Q: What does r2SCAN+rVV10 give for polar orthorhombic (Pca21) ZrO2 with Sr on 3.12% of the cation sites, compensating vacancies on 1.56% of the O sites and uncompensated vacancies on 1.56% of the O sites (stress-free, one quasi-random Zr31SrO62 cell, single domain, axis 1 the long one and 3 along the polarization as counted from fluorite)?
A: The clamped-ion piezoelectric constant e33 is 0.60 C/m², the internal-strain part of the piezoelectric constant e33 is -2.31 C/m² and the clamped-ion elastic constant C33 is 405 GPa.

Q: What does r2SCAN+rVV10 give for polar orthorhombic (Pca21) ZrO2 with Y on 12.5% of the cation sites and compensating vacancies on 3.12% of the O sites ((001) film at -2% biaxial strain, one quasi-random Zr28Y4O62 cell, single domain, axis 1 the long one and 3 along the polarization as counted from fluorite) (remark: a more distorted form of the stress-free polar phase is lower; linear only in small strains; functionals disagree widely)?
A: The clamped-ion piezoelectric constant e33 is 0.56 C/m² and the internal-strain part of the piezoelectric constant e33 is 0.17 C/m².